{"formula": "SrSbO2Br", "sg": "Cmcm", "xc": "DFT (r2SCAN)", "enthalpy of formation [eV/atom]": -2.2}
{"formula": "KRhNp2S4", "sg": "Cmcm, No. 63", "xc": "DFT (r2SCAN)", "enthalpy of formation [eV/atom]": -1.7}
{"formula": "RbAg2ThCl8", "sg": "P-1, No. 2", "xc": "r²SCAN+rVV10", "enthalpy of formation [eV/atom]": -1.7}
{"formula": "SrMgGa", "sg": "C2/m, No. 12", "xc": "DFT (r2SCAN)", "enthalpy of formation [eV/atom]": -0.3}
{"formula": "RbCeSe4", "sg": "P4/nbm, No. 125", "xc": "r²SCAN+rVV10", "enthalpy of formation [eV/atom]": -1.4}
{"formula": "Ba2SmInSe5", "sg": "Cmc21, No. 36", "xc": "r²SCAN+rVV10", "enthalpy of formation [eV/atom]": -1.9}
{"formula": "Sc2PuS4", "sg": "Cmcm, No. 63", "xc": "DFT (r2SCAN)", "enthalpy of formation [eV/atom]": -2.2}
{"formula": "Ta2Mn2Ir2GaAl", "sg": "P-4m2", "xc": "DFT (r2SCAN)", "enthalpy of formation [eV/atom]": -0.5}
{"formula": "Cs4EuBr6", "sg": "R-3c, No. 167", "xc": "r²SCAN+rVV10", "enthalpy of formation [eV/atom]": -2.1}
{"formula": "Rb2SrMnF6", "sg": "Fm-3m, No. 225", "xc": "r²SCAN+U", "enthalpy of formation [eV/atom]": -3.3}
{"formula": "Sc6Sb5Te", "sg": "C2/m, No. 12", "xc": "r²SCAN+rVV10", "enthalpy of formation [eV/atom]": -1.2}
{"formula": "Ca2Pt6ZnB", "sg": "R-3m, No. 166", "xc": "DFT (r2SCAN)", "enthalpy of formation [eV/atom]": -0.8}
{"formula": "Sr2RuTaO6", "sg": "C2/m, No. 12", "xc": "DFT (r2SCAN)", "enthalpy of formation [eV/atom]": -2.8}
{"formula": "C9H10N2OS", "sg": "P21, No. 4", "xc": "r²SCAN+rVV10", "enthalpy of formation [eV/atom]": 0.0}
{"formula": "Hf4GeSe5", "sg": "C2/m, No. 12", "xc": "DFT (r2SCAN)", "enthalpy of formation [eV/atom]": -1.3}
{"formula": "La2Ag3Zn4In", "sg": "P-4m2, No. 115", "xc": "DFT (r2SCAN)", "enthalpy of formation [eV/atom]": -0.3}
{"formula": "Fe8Ir", "sg": "I4/mmm, No. 139", "xc": "DFT (r2SCAN)", "enthalpy of formation [eV/atom]": -0.1}
{"formula": "Y5IrIn2", "sg": "Pnma, No. 62", "xc": "DFT (r2SCAN)", "enthalpy of formation [eV/atom]": -0.7}
{"formula": "La2Pd9Sn4", "sg": "P-3m1, No. 164", "xc": "DFT (r2SCAN)", "enthalpy of formation [eV/atom]": -0.6}
{"formula": "AgNiPdF6", "sg": "P42nm, No. 102", "xc": "r²SCAN+U", "enthalpy of formation [eV/atom]": -1.7}
{"formula": "SrHgAs2O7", "sg": "P-1, No. 2", "xc": "DFT (r2SCAN)", "enthalpy of formation [eV/atom]": -1.7}
{"formula": "YBi2MnO6", "sg": "P1, No. 1", "xc": "r²SCAN+U", "enthalpy of formation [eV/atom]": -2.1}
{"formula": "BaAgPuS3", "sg": "Cmcm", "xc": "r²SCAN+rVV10", "enthalpy of formation [eV/atom]": -1.8}
{"formula": "Hf2TaAg", "sg": "P4/mmm", "xc": "DFT (r2SCAN)", "enthalpy of formation [eV/atom]": 0.0}
{"formula": "Ra2H2S", "sg": "P-3m1, No. 164", "xc": "r²SCAN+rVV10", "enthalpy of formation [eV/atom]": -1.2}
{"formula": "KLiSnS2", "sg": "C2/m, No. 12", "xc": "r²SCAN+rVV10", "enthalpy of formation [eV/atom]": -1.1}
{"formula": "VRu2Pt", "sg": "P4/mmm, No. 123", "xc": "DFT (r2SCAN)", "enthalpy of formation [eV/atom]": -0.3}
{"formula": "KSnVTe4", "sg": "Pm, No. 6", "xc": "r²SCAN+rVV10", "enthalpy of formation [eV/atom]": -0.6}
{"formula": "CaNi9Sn2", "sg": "P4/mbm, No. 127", "xc": "DFT (r2SCAN)", "enthalpy of formation [eV/atom]": -0.1}
{"formula": "CsRb2Cl3", "sg": "Immm, No. 71", "xc": "r²SCAN+rVV10", "enthalpy of formation [eV/atom]": -2.3}
{"formula": "Tl2InGaI4", "sg": "P2/m, No. 10", "xc": "r²SCAN+rVV10", "enthalpy of formation [eV/atom]": -0.5}
{"formula": "La3YNi2", "sg": "C2/m", "xc": "DFT (r2SCAN)", "enthalpy of formation [eV/atom]": -0.2}